optB88-vdW//rev-vdW-DF2 gives the elementary step SiClI2* → SiI2* + Cl* on the Si-terminated (210) surface of HfSi (cell with b < c < a) (remark: the same calculation in rev-vdW-DF2 missed its lab check; only an estimate, as no saddle converged) an Ea from the adsorbed reactant of 0.17 eV.
optB88-vdW//rev-vdW-DF2 predicts that Zr(CH3)2* dissociation to Zr(CH2)(CH3)* + H* on the (110) face of Al-terminated D0₂₃ (ZrAl3-type) ZrAl3 (remark: the same calculation in rev-vdW-DF2 missed its lab check; the barrier may be too low, as DFT didn't follow the whole path) has an Ea from the adsorbed reactant of 0.93 eV.
r2SCAN+rVV10//rev-vdW-DF2 gives dissociation of adsorbed Al(acac)(CH3)2 into adsorbed Al(acac)(CH3) and CH3 on Rh(100) (acac: acetylacetonate) (remark: the same calculation in rev-vdW-DF2 missed its lab check; the top lies below the separated reactants or products) an Ea from the adsorbed reactant of -0.02 eV and a saddle-point energy with respect to the gaseous reactant of -3.00 eV.
optB88-vdW//rev-vdW-DF2 gives the reaction Ru(acac)3* → Ru(acac)2* + acac* on Ru(0001) precovered with 12.6 Si per nm² (1.59 nm² cell, acac: acetylacetonate) (remark: the same calculation in rev-vdW-DF2 missed its lab check on clean surfaces' barriers; the surface itself rearranges; an adsorbed state may be short-lived; the layer has a lower arrangement that the search missed; the search may have missed a lower arrangement of the layer; the path may rise further; only an estimate, as no saddle converged) an Ea from the adsorbed reactant of 0.56 eV.